DFT results

At the N12 level, Ca$_{2}$Co$_{2}$CSi in #12 shows a density of states N(E) averaged over approximately E$_{F}$ ± 0.4 eV of 0.447 states/eV per atom.